DFT results

PBEsol predicts that Sr2AgMg intermetallic (Amm2) has an average DOS within approximately ±0.2 eV of the Fermi level of 0.726 states/eV per atom and an avg. Fermi velocity v_F of 4.225 10⁵ m/s.

HSEsol+SOC gives Mo3In (Cmmm) (on the lattice of Nb3In) an average DOS within approximately ±0.2 eV of the Fermi level of 0.540 states/eV per atom and an avg. Fermi velocity v_F of 5.244 10⁵ m/s.

rVV10 predicts that ordered ZrS0.5Se0.5Te (Pm) has an average DOS within approximately ±0.2 eV of the Fermi level of 0.212 states/eV per atom, a modulus of rigidity (Hill average) of 19.14 GPa, a polycrystalline Young's modulus (Hill) of 47.74 GPa and a Poisson's ratio (Hill) of 0.247.

rMS-RPBEl gives NbRu4Mo intermetallic (P-6m2) (using the NbW4Mo cell parameters) (remark: doubtful: the average over energy may be far from the value at the Fermi level itself, and can even change the other way) an average DOS within approximately ±0.2 eV of the Fermi level of 0.542 states/eV per atom.

rev-vdW-DF2 gives Pt2B (P63/mmc) an average DOS within approximately ±0.2 eV of the Fermi level of 0.594 states/eV per atom.

r2SCAN+rVV10 gives TaPtCu4 intermetallic (F-43m) an average DOS within approximately ±0.2 eV of the Fermi level of 0.514 states/eV per atom.

PBEsol gives Mg2PtAg (Fm-3m) an average DOS within approximately ±0.2 eV of the Fermi level of 0.311 states/eV per atom, an avg. Fermi velocity v_F of 10.56 10⁵ m/s, a direction-averaged ω_p of 7.625 eV and a directionally averaged resistivity–mean free path product of 9.270 10⁻¹⁶ Ω m².

r2SCAN gives TaTi3Mo4 intermetallic (Pmm2) (using the TaW3Mo4 cell parameters) an average DOS within approximately ±0.2 eV of the Fermi level of 1.123 states/eV per atom.